Compound	Space group	Case	Method	Result	measured
strontium lead copper oxide SrPb3Cu8O8	P-1	temperature: 300	r²SCAN+U	r2SCAN+U Boltzmann-transport lattice thermal conductivity κl along the highest-κ direction at 300 K 1.74 W/m-K; orientation-averaged κph at 300 K with all elements monoisotopic (Boltzmann transport, r2SCAN with a Hubbard U correction) 1.42 W/m-K; four-phonon scattering fraction for heat-carrying modes at 300 K from the Boltzmann transport equation with r2SCAN+U 16.3 %; thermal-conductivity-weighted median phonon mean free path Λ50 at 300 K (Boltzmann transport, r2SCAN with Hubbard U) 19.9 nm; a-axis lattice thermal conductivity κ_lat at 300 K (r2SCAN+U, phonon BTE) 1.38 W/m-K; lattice contribution to the thermal conductivity along b at 300 K (Peierls–Boltzmann equation, r2SCAN with a Hubbard U correction) 1.39 W/m-K	-
LiSrAlF6	P-31c	-	Boltzmann equation in r²SCAN	r2SCAN BTE coherent share of κ_lat at 300 K 22.00 %; ratio of maximum to minimum directional lattice thermal conductivity at 300 K from the Boltzmann transport equation with the r2SCAN functional 1.09; κ_lat along the lowest-conductivity axis (T = 300 K, BTE, r²SCAN) 2.32 W/m-K; mean phonon Γ/ω at 300 K (r2SCAN BTE) 6.10 %; directionally averaged lattice contribution to the thermal conductivity at 300 K (DFT, r2SCAN) 2.4 W/m-K	thermal conductivity 3.3 W/(m K) (trigonal, 300 K)
W3Tc intermetallic	Fm-3m	-	DFT (r2SCAN)	G 152 GPa; Young's modulus 395 GPa	-
gallium selenide GaSe	I4/mcm	(110)-oriented surface	DFT (r2SCAN)	surface energy 0.11 J/m2	-
PbLaBi3Nb2O11Te	C2/m	-	r²SCAN, with independent particles	imaginary part of the film's refractive index at 248 nm 1.45; Re(ñ) of the film at 248 nm 2.57	-
Cu9Be4AuSi4B2S20	P1	-	DFT (r2SCAN)	bulk modulus 97 GPa	-
LiY3O3N	Pm-3m	-	DFT (r2SCAN)	calculated bandgap 0.00 eV	-
Lu2Sc4SiS5	Cmcm	-	DFT (r2SCAN)	density 5.22 g/cm^3; energy relative to competing phases 28 meV atom⁻¹; cohesive energy of the solid 5.59 eV per atom; N(EF) 0.39 per eV per atom	-
hafnium tin oxide HfSnO4	Cmmm	temperature: 300	Boltzmann equation in the hybrid HSE06	HSE06-BTE ⟨κl⟩ at 300 K 33.81 W/m-K; HSE06 lattice thermal conductivity along the least conductive direction at 300 K 25.5 W/m-K; ratio of largest to smallest principal lattice thermal conductivity at 300 K from the phonon Boltzmann equation at the HSE06 level 1.88; average fractional linewidth Γ/ω at T = 300 K from the HSE06 phonon BTE 1.03 %; proportion of lattice thermal conductivity due to interband phonon tunnelling at 300 K (Boltzmann transport, HSE06) 1.08 %	-
HfTi2Nb3	C2/m	-	DFT (PBEsol)	G 36 GPa; Young's modulus 100 GPa	-
Ba2ZnTeO6	R-3m	-	r²SCAN+rVV10 with independent particles and HSE06's gap, at 589 nm	optical birefringence at λ = 589 nm (provided ħω is below the direct bandgap) 0.004; refractive index at 589 nm (for photon energies below the direct gap) 1.98	-
CoCu2Ga2 intermetallic	I4/mmm	-	DFT (r2SCAN)	bulk modulus 157 GPa	-